Computed values

PET-MAD-S 1.6 (machine-learned potential) run on Pd1 Si1 Ti1 (space group P-62m, No. 189) finished: lowest optical phonon frequency at Γ (imaginary shown as negative) = 116.9 cm-1
DFT-PBEsol run on C1 N2 Nb3 (space group P-62m, No. 189) finished: lowest optical phonon frequency at Γ (imaginary shown as negative) = 227.0 cm-1